Computed values

Q: What does MS-B86bl give for TiTaRh5Pt (#25)?
A: The energy of formation is -0.74 eV per atom.